Simulation summary

- TaSnPt2Te8 (P2/m): DFT (PBEsol) energy of formation -0.23 eV/atom
- Mo3Zr2N5 (R-3m): SCAN energy of formation -0.89 eV/atom
- CrB-type CuZr: AM05 energy of formation -0.10 eV/atom
- In3GaTe4 (I422): PET-OMAD-S (machine-learned potential) energy of formation -0.22 eV/atom